Simulation summary

C15H10Cl2O (space group P-1), V_Cl defect, site 2i at 0.07 0.94 0.11; r2SCAN+rVV10 with HSE06 band edges (remark: further charges may be stable); unpaired-spin count for q = 0 1